gas-phase dissociative ionization e⁻ + WMe4 → WMe3⁺ + CH3 + 2 e⁻; CCSD(T)//ωB97X-D3(BJ) (remark: not checked against measurements; a ground state's spin is unsure); reaction threshold energy from thermochemistry at 0 K 9.92 eV
adlayer of N(CH3)3 on the Al termination of RuAl(100), supercell area of 1.07 nm²; r2SCAN+rVV10//rev-vdW-DF2 (remark: not checked against measurements); integral adsorption energy per adsorbate at 0.9 nm⁻² (negative if bound) -1.07 eV; integral adsorption energy per adsorbate at 1.9 nm⁻² (negative if bound) -1.01 eV; integral adsorption energy per adsorbate at 2.8 nm⁻² (negative if bound) -0.96 eV
Cl segregated at the Σ5 (310)[001] symmetric tilt grain boundary in fcc Rh, energetically preferred interstitial position, 0.91 nm² of boundary area per solute atom; r²SCAN (remark: this method missed its lab check); dopant or impurity segregation energy, bulk Rh substitutional site as zero (negative if trapped) -1.25 eV
CH3C(CH3)N(ads) → CH3C(CH2)N(ads) + H(ads) on Si-terminated Mo3Si(110); optB88-vdW//rev-vdW-DF2 (remark: not checked against measurements); reaction energy E_rxn, non-interacting separate adsorbates 0.29 eV
monoclinic hafnium oxide, Ni substitutional on Hf (NiHf), charge 0, spin 1, about C1 symmetry, nucleus: O with 1 Ni at 1.86 Å and 2 Hf at 2.05 to 2.12 Å, 1.86 Å from the atom with the most spin; r2SCAN on HSE06 geometries (remark: the ground state is unsure); nuclear quadrupole coupling constant of ¹⁷O -5.77 MHz; atomic spin population (Voronoi partitioning) -0.018 electrons
amorphous Ga-Zn-O with Ga:Zn = 2:1, O atom (neighbours Ga at 1.82 Å (which has 4 O), Ga at 1.90 Å (3 O), Ga at 1.90 Å (4 O); 2.93 Å from the defect) at an O vacancy holding one H (charge 0; as H on metal; the missing O was bonded to 3 Ga; nearest metals Ga at 1.6 Å, Ga at 1.9 Å, Ga at 2.1 Å, Ga at 3.6 Å and Ga at 3.6 Å); LAK on r2SCAN geometries (remark: not checked against measurements; a learned potential made the glass; this form is never the stable one in HSE06); one-third of the trace of the ¹⁷O hyperfine tensor -92.0 MHz; ¹⁷O hyperfine principal value (smallest in magnitude) -77.0 MHz; intermediate-magnitude principal component of the oxygen-17 hyperfine interaction -78.0 MHz; principal ¹⁷O hyperfine coupling constant of largest magnitude -122 MHz
amorphous In-Ga-Zn oxide (In:Ga:Zn = 2:1:2), O atom (bonded to 1 In, 1 Ga and 2 Zn; 2.94 Å from the defect) at an O vacancy holding one H (charge -1; as H on metal; the missing O was bonded to 1 In, 1 Ga and 1 Zn; nearest metals Ga at 1.8 Å, Zn at 2.0 Å, In at 2.5 Å, Zn at 3.0 Å and Zn at 3.3 Å); LAK on r2SCAN geometries (remark: such values missed their lab check; a learned potential made the glass; it may ionize in a larger cell; metals trap two of the electrons, and in HSE06 such forms are almost never as stable as charge +1; includes a lasting rearrangement of the glass; the sign means little, as η is near 1); oxygen-17 quadrupolar coupling C_Q 2.04 MHz
an isolated pair of neutral As and Br atoms, lowest electronic state found, head-on collision, by centre-of-mass energy; scalar-relativistic Hartree-Fock (remark: not checked against measurements); minimum internuclear distance at a collision energy of 1 eV 1.890 angstrom; minimum internuclear distance at a collision energy of 3 eV 1.787 angstrom; minimum internuclear distance at a collision energy of 10 eV 1.598 angstrom; minimum internuclear distance at a collision energy of 30 eV 1.368 angstrom; minimum internuclear distance at a collision energy of 100 eV 1.078 angstrom; minimum internuclear distance at a collision energy of 300 eV 0.827 angstrom
2H-tungsten disulfide, La substitutional on W (LaW), μi = μi(pure element) for every species; HSE06 (remark: a hybrid suits this metal reservoir poorly; not checked against measurements); formation energy at the VBM for charge state -3 5.13 eV
heavily In-doped ZnO (P6₃mc) at a doping level of 8.8×10²⁰ cm⁻³ (2.08% of Zn replaced), non-SOC calculation, ordered array of neutral impurities, host at its undoped r2SCAN lattice constants; HSE06 on r2SCAN geometries (remark: this method missed its lab check); calculated energy gap change due to doping, between the band edges of host character -0.188 eV
amorphous-phase InGaZnO4, In atom (with a share of the trapped electrons; neighbours O at 2.07 and 2.19 Å; nearest metal Zn at 2.67 Å; 1.97 Å from the defect) at an O vacancy holding one H (charge -1; as H on metal; the missing O was bonded to 3 In and 1 Zn; nearest metals Zn at 1.6 Å, In at 2.0 Å, In at 2.3 Å, In at 2.5 Å and Ga at 3.6 Å); LAK on r2SCAN geometries (remark: such values missed their lab check, which had only other elements; a learned potential made the glass; metals trap two of the electrons, and in HSE06 such forms are almost never as stable as charge +1; the sign means little, as η is near 1); ¹¹⁵In quadrupolar coupling constant C_Q 526 MHz; EFG asymmetry parameter η 0.97
ClF3 on the Ge(100)-(2×1):H surface, one H on every dimer atom, coverage 0.78 per nm², reacted: split into FCl (on H) and 2 × F (on Ge), 2 Cl-F bonds opened; RPBE-D3//r2SCAN+rVV10 (remark: not checked against measurements; other products may be lower); adsorption energy with surface reaction, referenced to the gas-phase molecule (exothermic negative) -4.87 eV
amorphous Si42C10O64 cell representing H-free SiOC with 9 at.% C, one HF molecule, most stable site in a single supercell, center 2.59 Å from the nearest unperturbed host atom, shortest guest–host distance d(H–O) = 1.71 Å; PBE0-D3(BJ) on r2SCAN+rVV10 geometries (remark: not checked against measurements; the glass is a bond-switching model; for the intact gas, which may also react with the glass); incorporation energy relative to the isolated gas species (negative if bound) -0.44 eV
amorphous multicomponent oxide with In, Ga and Zn cations in a mole ratio of 3:1:2, Ga atom (bonded to 4 O; 3.76 Å from the defect) at an O vacancy (charge 0; the missing O was bonded to 2 In and 1 Ga; nearest metals Ga at 1.5 Å, In at 1.8 Å, In at 2.5 Å, Ga at 3.4 Å and Zn at 3.5 Å); r²SCAN (remark: such values missed their lab check; a learned potential made the glass); ⁷¹Ga quadrupole coupling C_Q (eQV_zz/h) -8.9 MHz; EFG asymmetry parameter η 0.70
(2×1)-reconstructed Si(100) carrying one H on every dimer atom, etch step H2O2(g) → H2O (near the surface, with no covalent bond to it) + O (on the site's own Si and its neighbour Si), with the surface's Si-Si (the named bond) parted (the first reaction of H2O2 near the Si-Si dimer bond of (*O)(*Si)(*SiH)SiH; O inserted in one of its back bonds), 1.18 nm² supercell; transition-state theory on rev-vdW-DF2//r2SCAN+rVV10 (remark: r2SCAN+rVV10 missed its lab check on barriers; another bond may react more easily); log10 of the rate of passing over the activation barrier in s⁻¹ per available site, gas reactant at 1 Torr, 25 °C 0.7; log10 of the rate of passing over the activation barrier in s⁻¹ per available site, gas reactant at 1 Torr, 250 °C 1.3; log10 of the rate of passing over the activation barrier in s⁻¹ per available site, gas reactant at 1 Torr, 600 °C 1.9; base-10 logarithm of the forward rate constant in s⁻¹ at 25 °C, with the adsorbed state as the initial state 6.6; base-10 logarithm of the forward rate constant in s⁻¹ at 250 °C, with the adsorbed state as the initial state 9.0; base-10 logarithm of the forward rate constant in s⁻¹ at 600 °C, with the adsorbed state as the initial state 10.3
zinc-blende GeSi, Ta substitutional on Si (TaSi), ordered structure, charge state +1, off-center Ta resembling an interstitial–vacancy pair, free-carrier scattering neglected, defect concentration 1 × 10²⁰ cm⁻³; PBEsol (partly with r2SCAN force constants) + T-matrix and Boltzmann transport (remark: the same calculation in r2SCAN missed its lab check on dopants that give free carriers; from a small supercell, whose images affect the defect strongly; the real, disordered material conducts heat much less well; the force constants are rough); mean phonon-defect scattering rate τ⁻¹ at a frequency of 0.5 THz 0.12 ns⁻¹; mean phonon-defect scattering rate τ⁻¹ at a frequency of 1 THz 3.1 ns⁻¹; mean phonon-defect scattering rate τ⁻¹ at a frequency of 1.5 THz 140 ns⁻¹; mean phonon-defect scattering rate τ⁻¹ at a frequency of 2 THz 110 ns⁻¹; mean phonon-defect scattering rate τ⁻¹ at a frequency of 3 THz 150 ns⁻¹; mean phonon-defect scattering rate τ⁻¹ at a frequency of 4 THz 170 ns⁻¹
perovskite SrTiO3 with 3 Ba for Sr in 4 formula units, lowest arrangement found, (110) film at -2% biaxial strain, space group Pmm2; LDA (remark: not checked against measurements; for one orientation of the dopants); strain-induced energy change ΔE from the zero-stress state 54.6 meV per formula unit; mean in-plane stress σ∥ (tension positive) -8.0 GPa
aqueous cleavage of the Ge-O bond of GeH2(SiH3)-OH (a cluster model of SiGe) by OH⁻, extra explicit waters: 3, etchant: 1 M, mechanism: associative; DLPNO-CCSD(T)/CBS//B3LYP-D4 plus ωB97M-V/SMD solvation (remark: this method missed its lab check); reactant-complex free energy at 25 °C, referenced to the free reactants 12.2 kJ/mol; Gibbs energy of activation for TS1 measured from the separated reactants (Ge-O formation and H transfer, 25 °C) 49.2 kJ/mol; Gibbs free energy of the intermediate (adduct) relative to the separated reactants at 25 °C 40.5 kJ/mol; G_rel of transition state 2 (H transfer and Ge–O bond rupture, 25 °C, zero at the isolated reactants) 48.5 kJ/mol; ΔG(separated reactants → product complex) at 25 °C 14.7 kJ/mol
gas-phase reaction HfF3 → HfF2 + F; a collision-limit estimate on PBE0-D3(BJ) (remark: not checked against measurements); log10 k∞ (s⁻¹), upper bound, 200 °C -54.9; log10 k∞ (s⁻¹), upper bound, 300 °C -42.4; log10 k∞ (s⁻¹), upper bound, 400 °C -33.7
amorphous In-Ga-Zn oxide (In:Ga:Zn = 1:3:2), O atom (bonded to 2 Ga and 1 Zn at 1.82 to 2.08 Å), defect-free, quenched sample 1; HSE06 on r2SCAN geometries (remark: such values missed their lab check; a learned potential made the glass); oxygen-17 quadrupolar coupling C_Q 4.82 MHz
amorphous In-Ga-Zn oxide (In:Ga:Zn = 4:2:3), O atom (neighbours In at 2.06 Å (which has 5 O), Zn at 2.07 Å (4 O), In at 2.13 Å (5 O), In at 2.30 Å (6 O); 2.76 Å from the defect) at interstitial H (charge -1; as H on metal; nearest metals Zn at 1.7 Å, Zn at 1.8 Å, In at 2.4 Å, In at 3.2 Å and Ga at 3.2 Å); LAK ΔSCF on r2SCAN geometries (remark: not checked against measurements; a learned potential made the glass; usually not the lowest form at this charge; includes a lasting rearrangement of the glass; without the cell's charged background, about 0.2 eV higher per unit of positive charge); XPS chemical shift ΔEb of the O 1s level relative to its mean in the defect-free film -0.40 eV
monoclinic arsenic telluride, P substitutional on As (PAs), 4i Wyckoff site, 3 Te neighbours, mean distance 2.67 Å; HSE06 (remark: this method missed its lab check); only stable charge state 0.00 e
the gas-phase reaction PH2(NCO) → PH2 + NCO; a collision-limit estimate on ωB97M-V//PBE0-D3(BJ) (remark: not checked against measurements); log10 k∞ (s⁻¹), upper bound, 200 °C -21.0; log10 k∞ (s⁻¹), upper bound, 300 °C -14.2; log10 k∞ (s⁻¹), upper bound, 400 °C -9.5
phosphosilicate glass with one P to eight Si (modelled as Si32P4O74), one H2O molecule, at one cell's bottleneck, in a ring of 7 Si, 2 P and 9 O atoms, centred 2.13 Å from the nearest atom of the undisturbed glass, closest contact H to O 1.72 Å, at the transition state; r2SCAN+rVV10 (remark: the glass is a bond-switching model); highest harmonic eigenfrequency of the guest with the glass immobilised 3840 cm⁻¹; harmonic vibrational frequency of the guest's 2nd highest mode with the glass atoms frozen 3460 cm⁻¹; guest harm. vib. freq. (3rd highest, glass fixed) 1600 cm⁻¹; harmonic wavenumber ν̃ of the 4th highest guest mode in a rigid glass matrix 770 cm⁻¹; harmonic wavenumber ν̃ of the 5th highest guest mode in a rigid glass matrix 450 cm⁻¹; harmonic wavenumber ν̃ of the 6th highest guest mode in a rigid glass matrix 370 cm⁻¹